| compound | case | functional | remark | Rh 3d5/2 core-level binding energy (CLBE, Fermi-level reference, aligned to one measured peak) [eV] | Rh 3d5/2 CLS relative to the substrate component [eV] |
|---|---|---|---|---|---|
| clean (111) surface of rhodium | surface Rh atom (bonded to 9 Rh, and to Si of the adsorbate; level with the adsorbate-free surface's top heavy atom; one of 2 alike) beside reacted SiMe3Cl (split into C2H6Si (on Rh), CH3 (on Rh) and Cl (on Rh)), surface coverage 1.01 nm⁻² | PBEsol ΔSCF on r2SCAN+rVV10 geometries | its lab check passed, but had no case like this; other products may be lower | 306.78 | -0.44 |